Simulation summary

crystal  functional  remark  result
Ti3Se4(10-10)/SrF2(111) junction  r2SCAN+rVV10  this method failed a lab check: work of separation  interface separation energy 0.655 J/m²
PbF2(110)/GaSb(110) junction  r2SCAN+rVV10  -  interface separation energy 0.773 J/m²; minimum atom–atom distance between film and substrate 1.90 angstrom; interface dipole potential step ΔV -1.22 eV
Pnma SrHfO3(101) on Pnma CsPbBr3(010)  r2SCAN+rVV10  -  interface separation energy 1.03 J/m²; minimum atom–atom distance between film and substrate 2.42 angstrom; interface dipole potential step ΔV -1.24 eV
P-3m1 HfSe2(0001) on R-3m Al4C3(0001), fit 2  r2SCAN+rVV10  -  interface separation energy 0.391 J/m²; minimum atom–atom distance between film and substrate 3.00 angstrom; interface dipole potential step ΔV 0.964 eV
Ag(111)/Nb3Sn(111) junction  r2SCAN+rVV10  -  interface separation energy 2.53 J/m²; minimum atom–atom distance between film and substrate 2.81 angstrom; work function of Ag minus that of Nb3Sn 0.858 eV
BaTe(100)/Sc2O3(100) junction  r2SCAN+rVV10  -  interface separation energy 0.945 J/m²; minimum atom–atom distance between film and substrate 2.42 angstrom; interface dipole potential step ΔV 0.712 eV
CaSe(100)/cubic SrZrO3(100) junction, fit 2  r2SCAN+rVV10  -  interface separation energy 0.845 J/m²; minimum atom–atom distance between film and substrate 2.38 angstrom; interface dipole potential step ΔV 0.511 eV
GaSb(110)/ZnTe(110) junction  r2SCAN+rVV10  -  interface separation energy 1.07 J/m²; minimum atom–atom distance between film and substrate 2.59 angstrom; interface dipole potential step ΔV -0.0324 eV
CuAl(001)/RbBr(110) junction  r2SCAN+rVV10  this method failed a lab check: work of separation  interface separation energy 0.518 J/m²
Cmc21 Si2N2O(110) on P-3m1 SrMg2N2(10-11)  r2SCAN+rVV10  -  interface separation energy 2.09 J/m²; minimum atom–atom distance between film and substrate 1.75 angstrom; interface dipole potential step ΔV 3.43 eV
SiO2(100) [P41212]/monoclinic HfO2(10-1) junction  r2SCAN+rVV10  -  interface separation energy 3.22 J/m²; minimum atom–atom distance between film and substrate 1.63 angstrom; interface dipole potential step ΔV 5.35 eV
Pt(100)/HfSi(001) junction  r2SCAN+rVV10  -  interface separation energy 5.29 J/m²; minimum atom–atom distance between film and substrate 2.28 angstrom; work function of Pt minus that of HfSi 1.98 eV
Fm-3m NaI(100) on Fm-3m NaCl(100)  r2SCAN+rVV10  -  interface separation energy 0.176 J/m²; minimum atom–atom distance between film and substrate 2.89 angstrom; interface dipole potential step ΔV 0.333 eV
Fm-3m SrSe(100) on Pnma BaCeO3(010)  r2SCAN+rVV10  -  interface separation energy 1.11 J/m²; minimum atom–atom distance between film and substrate 2.64 angstrom; interface dipole potential step ΔV 1.71 eV
Sr2FeO3Br (2L)  r2SCAN+rVV10  -  separation work 0.320 J/m²; tangential stiffness 29.5 GPa/nm; van der Waals gap (nucleus to nucleus) 2.57 angstrom
NbGa3(001)/SrTiO3(100) junction  r2SCAN+rVV10  this method failed a lab check: work of separation  interface separation energy 2.17 J/m²
AuSn(10-11)/V3Ge(100) junction  r2SCAN+rVV10  -  interface separation energy 2.87 J/m²; minimum atom–atom distance between film and substrate 2.58 angstrom; work function of AuSn minus that of V3Ge 0.884 eV
I41/amd TiO2(101) on Cmc21 Zn2PN3(100)  r2SCAN+rVV10  -  interface separation energy 0.818 J/m²; minimum atom–atom distance between film and substrate 2.00 angstrom; interface dipole potential step ΔV 0.104 eV
Th(110)/MgSiN2(010) junction  r2SCAN+rVV10  this method failed a lab check: work of separation  interface separation energy 2.11 J/m²
CaO2H2(0001)/ZrS2(0001) junction  r2SCAN+rVV10  -  interface separation energy 0.271 J/m²; minimum atom–atom distance between film and substrate 2.82 angstrom; interface dipole potential step ΔV -0.460 eV
AlP(110)/GdTaO4(001) junction  r2SCAN+rVV10  -  interface separation energy 1.14 J/m²; minimum atom–atom distance between film and substrate 1.78 angstrom; interface dipole potential step ΔV 1.06 eV
P4/nmm BiOI(001) on Fm-3m NaBr(100)  r2SCAN+rVV10  -  interface separation energy 0.260 J/m²; minimum atom–atom distance between film and substrate 3.27 angstrom; interface dipole potential step ΔV 0.0350 eV
Ag2MoO4(111)/WS2(0001) junction  r2SCAN+rVV10  -  interface separation energy 0.582 J/m²; minimum atom–atom distance between film and substrate 2.35 angstrom; interface dipole potential step ΔV 1.40 eV
ZnGeAs2(100)/AgAuF4(100) junction  r2SCAN+rVV10  -  interface separation energy 2.12 J/m²; minimum atom–atom distance between film and substrate 1.75 angstrom; interface dipole potential step ΔV -2.45 eV